| Formula | Symmetry | System | Method | Remark | Result |
|---|---|---|---|---|---|
| orthorhombic B5PAs2Sb2 | Imm2, #44 | - | MS-PBEl | - | calculated electronic band gap 0.64 eV |
| RuPt4Pd | P4/mmm | neutral Pd vacancy, 54-atom cell | DFT-HSE06 | - | electronic DOS in a window of about ±0.4 eV centered on the Fermi energy 0.923 states/eV per atom |
| Sc2Si3 | Fdd2 | Lu substituting for Sc, 1 in 12 | SevenNet-l3i5 (machine-learned potential) | - | ΔE_sub 0.18 eV |
| YTaN2O | Pmc21 | neutral Y vacancy, 40-atom cell, from the pure elements | r2SCAN+rVV10 | - | energy of formation 10.33 eV |
| tetragonal Ba2MgS2I2 | I4/mmm, #139 | - | DFT-PBEsol | - | volume per atom 30.7 Å³ per atom |
| (100)-oriented tetragonal TiGeO4 surface | I-4m2, #119 | film 7.4 angstroms in thickness | r2SCAN+SOC | - | calculated electronic band gap 3.53 eV |
| Mg5STe4 | I-4m2 | (100) surface, 6.7 Å film | DFT-r2SCAN | doubtful: the cells may differ in a second way, such as a distortion that only some of them made, so their differences needn't come from the stated change | electron affinity 3.11 eV |
| orthorhombic Cs2Rh2NiS4 | Fmmm, #69 | - | DFT-PBEsol | - | net spin moment 0.05 μ_B/atom |